DFT results

With r2SCAN on HSE06 geometries, we obtain for the Ta-vacancy pair (TaSn–VSn) in tetragonal rutile SnO2 (charge -2, spin 1/2, about C1 symmetry, nucleus: Sn with 6 O at 1.97 to 2.10 Å, 5.07 Å from the atom with the most spin) (remark: the isotropic part lacks core polarization) an isotropic ¹¹⁹Sn hyperfine coupling constant A_iso of 28.5 MHz and an anisotropic ¹¹⁹Sn hyperfine coupling constant b (A∥ = a + 2b) of -1.24 MHz.